First-principles data

At the PET-MAD-S 1.6+D3(BJ) (machine-learned potential) level, ordered InTe0.25S0.75 (Pm) shows a G_VRH of 18.64 GPa, a modulus of elasticity (Hill average) of 46.63 GPa, a frequency of the highest optical mode at Γ in the computed cell of 314.2 cm⁻¹, a polycrystalline Poisson's ratio ν (Hill average) of 0.251, a longitudinal wave velocity of the polycrystalline aggregate of 3.195 km/s and an aggregate shear-wave velocity VS of 1.843 km/s. According to r²SCAN, a neutral missing tellurium atom (v_Te) (site 1 of 4) in MgBeCd2Te4 (magnesium beryllium cadmium telluride) (Cm) (48-atom supercell) (remark: doubtful: the result may have an error that comes from the set-up or the analysis) has a mean outward NN displacement Δr around the defect of 0.656 Å. At the PBEsol level, the (11-20) intermetallic NiCu4Al2 surface (R3m) (4.0 Å thick) shows a surface energy γ of 1.75 J m-2. According to rev-vdW-DF2, Zn2In4Se5S3 (Pm) has a formation energy per atom of -0.56 eV atom⁻¹. At the TM level, the (11-20) face of Mg2InN (magnesium indium nitride) (R-3m) (4.8 Å thick) (remark: doubtful: it includes the strain energy of another functional's geometry) shows a surface energy γ of 1.41 J m-2. At the PBEsol level, arsenic substituting for tantalum (As_Ta) in rock salt TaC (substituted fraction x = 1/27) shows a DOS within ~0.4 eV of EF of 0.290 states/eV per atom. At the HSE06 level, K2Mg2Si2O7 (P-31m) shows a calculated band gap of 7.03 eV. According to r²SCAN, the (100) face of V2WSi2 (vanadium tungsten silicide) (P4/mbm) (9.7 Å thick) has a surface energy γ of 2.51 J m-2. According to MACE-MPA-0 (machine-learned potential), CsScMnBr6 (cesium scandium manganese bromide) (P312) has a formation energy per atom of -1.64 eV atom⁻¹. According to r²SCAN+rVV10, Au substituting for Pt in Pt4Cu3Al (C2/m) (1 in 16) (remark: doubtful: it includes the strain energy of another functional's geometry) has a substitutional energy of 0.46 eV. According to LDA, Sc4Ag2ZnCd (C2/m) (remark: doubtful: it includes the strain energy of another functional's geometry) has a formation energy per atom of -0.31 eV atom⁻¹. According to SOGGA, lanthanum substituting for praseodymium (La_Pr) in PrNi2Ge2 (praseodymium nickel germanide) (I4/mmm) (substituted fraction x = 1/5) has a spin polarization P close to the Fermi level of 51.93 %, a total magnetization of the cell of 8.05 μ_B and a highest spin moment of any atom of 1.860 μ_B. According to PBEsol, the (110) intermetallic MgHfZrZn surface (P4mm) (4.4 Å thick) has a calculated band gap of 0.00 eV. According to r²SCAN, phosphorus substituting for oxygen (P_O) (site 1 of 4) in mullite-type Bi2Fe4O9 (substituted fraction x = 1/18) (remark: not the ground state; doubtful: the run may have ended in a false, metastable or unconverged electronic or spin state) has a substitutional energy of 4.60 eV. According to HLE17, the (110) face of Rb3CrH6 (rubidium chromium hydride) (Fm-3m) (12.3 Å thick) has a net magnetic moment μ of 0.30 μB per atom. According to PBEsol, the (110) intermetallic Zr3Fe2Ir surface (P4/mmm) (9.0 Å thick) has a net magnetic moment μ of 0.04 μB per atom.